Computed values

Within r2SCAN+rVV10 shifted to the HSE06 gap, Rb₂GaBS₄ [Fddd] is found to have a refractive index at long wavelengths of 1.96, an electronic permittivity of 3.86, a refractive index at 589 nm of 2.02, a birefringence at long wavelengths of 0.161, a birefringence at 589 nm of 0.179 and a Abbe number of 26. Ba3Eu2Si2N6 [C2/c] was studied in r2SCAN shifted to the HSE06 gap, where its refractive index at long wavelengths equals 2.69, its electronic permittivity equals 7.23, its refractive index at 589 nm equals 1.87, its birefringence at long wavelengths equals 0.172, its birefringence at 589 nm equals 0.299 and its onset of direct absorption at 1 per μm equals 1.18 eV. aminophenazone [Cc] was studied in r2SCAN+rVV10 shifted to the HSE06 gap, where its refractive index at long wavelengths equals 1.64, its electronic permittivity equals 2.69, its refractive index at 589 nm equals 1.66, its birefringence at long wavelengths equals 0.119, its birefringence at 589 nm equals 0.128 and its Abbe number equals 58. Within r2SCAN shifted to the HSE06 gap, NaLi3FeH6 [R-3m] is found to have a refractive index at long wavelengths of 1.77, an electronic permittivity of 3.14, a refractive index at 589 nm of 1.81, a birefringence at long wavelengths of 0.006, a birefringence at 589 nm of 0.007 and a Abbe number of 26.